Calculated properties

transition-state theory on optB88-vdW//r2SCAN+rVV10 predicts that HfCl4 adsorbed on a full inhibitor layer of benzaldehyde (bound by benzaldehyde → C7H5O* + ½ H2; 2.5 per nm²), less one molecule per cell, on clean ruthenium (0001) surface (1.57 nm² slab cell, gas phase at 10 Pa) (remark: not checked against measurements; with estimated vibrations) has a log10 of the fractional coverage of physisorbed or chemisorbed intact molecules in equilibrium with the gas at 250 °C, not counting reactions of -0.3.

transition-state theory on ωB97M-V//r2SCAN+rVV10 predicts that the reaction N-H* + ZnEt2 → N-ZnEt* + C2H6 (first ligand exchange) on AlN(10-10) with NH2 on every surface Al and H on every surface N, one per atom (0.93 nm² surface cell) (remark: r2SCAN+rVV10 missed its lab check on barriers) has a log k (base 10, s⁻¹) referenced to the adsorbed state, T = 100 °C of 3.6, a log k (base 10, s⁻¹) referenced to the adsorbed state, T = 200 °C of 5.4, a log k (base 10, s⁻¹) referenced to the adsorbed state, T = 300 °C of 6.6 and a log k (base 10, s⁻¹) referenced to the adsorbed state, T = 400 °C of 7.4.

transition-state theory on r2SCAN+rVV10 predicts that the reaction OH* + MeSH → SMe* + H2O (MeSH = methanethiol) on amorphous Al2O3 with 7.2 OH/nm² (1.11 nm² slab cell, gas phase at 10 Pa) (remark: this method missed its lab check on sticking probabilities; no saddle was found; one patch of a glass that a learned potential made; the product isn't quite the equation's; the slab has a lower form) has a log10 of net reaction events per site per second at 150 °C, disregarding competing reactions of -3.9, a log10 of net reaction events per site per second at 250 °C, disregarding competing reactions of -3.0, a log10 of net reaction events per site per second at 350 °C, disregarding competing reactions of -2.3 and a log10 of net reaction events per site per second at 450 °C, disregarding competing reactions of -1.8.

r2SCAN+rVV10 gives a free-standing HfO2 slab (parent phase: antipolar orthorhombic Pbca, orientation: (201), cation layers: 5) (indices defined for lattice constants 10.0, 5.2, 5.0 Å, nothing adsorbed) (remark: not checked against measurements; it may have no barrier to the lower form; only metastable; the k-mesh can miss a band edge) an EA (bulk band edge, higher-vacuum-level surface) of 2.25 eV and an electron affinity from the bulk CBM at the surface with the lower vacuum level of 1.92 eV.

DFT-LDA gives zb-Al0.67Sc0.33N:Ca,Hf with Ca on 2.08% and Hf on 2.08% of cation sites (zero stress, one Al30Sc16HfCaN48 special quasirandom structure (SQS)) (remark: not checked against measurements) an energy above the wurtzite phase of 123.2 meV per formula unit.

r2SCAN meta-GGA predicts that an In atom (with a share of the trapped electrons; neighbours O at 2.13, 2.16, 2.16, 2.29 and 2.30 Å; nearest metal Zn at 2.89 Å; 2.92 Å from the defect) at an O vacancy holding one H (charge -1; as H on metal; the missing O was bonded to 2 In and 2 Ga; nearest metals In at 2.0 Å, In at 2.3 Å, Ga at 2.3 Å, Ga at 2.3 Å and In at 2.9 Å) in amorphous InGaZnO_x (In/Ga/Zn molar ratio 3/2/1) (remark: such values missed their lab check, which had only other elements; a learned potential made the glass; it may ionize in a larger cell; metals trap two of the electrons, and in HSE06 such forms are almost never as stable as charge +1; the sign means little, as η is near 1) has a C_Q (e²qQ/h) of ¹¹⁵In of -134 MHz and a quadrupole asymmetry parameter η of 0.90.

transition-state theory on optB88-vdW//r2SCAN+rVV10 gives the reaction HfCl4 → HfCl3* + Cl* at a full inhibitor layer of acetylacetone (enol) (bound by Hacac → C5H7O2* + ½ H2; 2.7 per nm²) on bare Co(0001) (1.47 nm² cell, gas at 10 Pa) (remark: not checked against measurements; from a constrained structure, not a true saddle; the inhibitors move aside, over an unknown barrier; the product can fall back, so it assumes a further step that takes 1 s; the top may be a constrained point on the way into the layer; with estimated vibrations) a log10 of net reaction events per site per second at 150 °C, disregarding competing reactions of -1.4, a log10 of net reaction events per site per second at 250 °C, disregarding competing reactions of -3.5 and a log10 of net reaction events per site per second at 350 °C, disregarding competing reactions of -4.9.

HSE06 on r2SCAN geometries predicts that an O atom (bonded to 1 In and 2 Ga; 2.75 Å from the defect) at interstitial H (charge -1; as a hydroxyl; nearest metals Ga at 2.2 Å, Zn at 2.2 Å, Ga at 2.5 Å, Zn at 2.6 Å and In at 3.1 Å) in amorphous In-Ga-Zn oxide (In:Ga:Zn = 4:2:3) (remark: such values missed their lab check; a learned potential made the glass; metals trap two of the electrons, and in HSE06 such forms are almost never as stable as charge +1; includes a lasting rearrangement of the glass) has a C_Q(¹⁷O) of 4.60 MHz.